Calculated properties

compound; space group; case; theory; result
cubic NiAl; Pm-3m; H adatom on the (110) surface, unreconstructed, with the step along [1-11], on the vicinal (5 4 -1) surface with terraces 10.5 Å wide, one H per 9.9 Å of step, with H at the step, bonded to 1 Ni of the step's edge and 1 Ni of the terrace; PBEsol; "height above the unrelaxed step edge (the lower of its 2 distinct values) 0.87 Å; height above the unrelaxed step edge (the higher of its 2 distinct values) 0.89 Å; offset from the unrelaxed step edge towards the lower terrace (the lower of its 2 distinct values) -1.38 Å; offset from the unrelaxed step edge towards the lower terrace (the higher of its 2 distinct values) -1.10 Å; shortest H-Ni distance 1.65 Å"
hexagonal Ru; P6₃/mmc; I adatom on the (0001) surface, unreconstructed, with the B step (close-packed, with a triangular microfacet), on the vicinal (01-19) surface with terraces 10.5 Å wide on average, between A and B steps in turn, one I per 8.1 Å of step, with I at the step, bonded to 2 Ru of the step's edge, 2 Ru of the terrace and 1 Ru of the step's foot; PBEsol; "height above the unrelaxed step edge 0.20 Å; offset from the unrelaxed step edge towards the lower terrace 2.34 Å; shortest I-Ru distance 2.83 Å"
cubic Cu; Fm-3m; Bi impurity on the (100) surface, unreconstructed, with the step along [011], on the vicinal (9 -1 1) surface with terraces 11.4 Å wide, one Bi per 7.6 Å of step, with Bi attached to the step as an adatom; PBEsol; "height above the unrelaxed step edge 0.28 Å; offset from the unrelaxed step edge towards the lower terrace 2.58 Å; shortest Bi-Cu distance 2.68 Å"